{"compound": "BaFe2P2O7F2", "space_group": "#59", "method": "r2SCAN+U and HSE06", "electronic dielectric constant": 2.66, "ionic dielectric constant ε_ion": 5.86, "optical refractive index": 1.63, "optical anisotropy Δn": 0.023, "optical reflectivity at photon energies below E_g": 0.058, "α_e [Å³ per formula unit]": 16.0}
{"compound": "Ti4Sr3BaO12", "space_group": "#107", "system": "O 1s core level, reference: IrO2, in space group 136", "method": "r²SCAN", "E_B referred to the valence-band maximum (VBM) [eV]": 527.78, "core-electron binding energy shift (ΔCEBE) [eV]": -2.22, "initial-state BE shift [eV]": -3.36, "screening contribution to the core-level shift [eV]": 1.14}